Within HSE06-D3//r2SCAN+rVV10, HF adsorbed on the clean In0.5Ga0.5As(110) surface (coverage 0.69 per nm², intact) (remark: the same calculation in r2SCAN+rVV10 missed its lab check; the alloy is an ordered stand-in) is found to have an E_slab+ads − E_slab − E_ads,free of -0.55 eV.
NH2(ad) on a Ru(0001) slab preloaded with 1.3 C5H4Et groups per nm² (1.59 nm² cell) was studied in rev-vdW-DF2, where its total net Bader charge summed over the adsorbate atoms equals -0.35 e, its adsorption-induced work function shift Δφ equals -0.13 eV and its highest unscaled harmonic adsorbate frequency ω_max equals 3406 cm-1.
Within rev-vdW-DF2, atomic oxygen adsorbed on the aluminum-terminated (110) surface of Al3Ta (1.4 O atoms/nm², most stable site) (remark: this method missed its lab check on pure metals) is found to have a binding energy of O on the surface with respect to gaseous H2O − H2 (negative when exothermic) of -1.63 eV.
Within rev-vdW-DF2//PBE0-D3(BJ), the gas-phase reaction AlH2(Me-amd) → AlH2(CH3) + CH3NCNCH3 (Me-amd: N,N'-dimethylacetamidinate) (remark: not checked against measurements) is found to have a reaction enthalpy Δ_rH at T = 298 K of 255.2 kJ/mol.